Calculated properties

Q: What does DFT (PBE) give for monoclinic GaSc5N6 (C2/m, #12)?
A: The hole mass (harmonic mean over directions) is 0.438 m_e.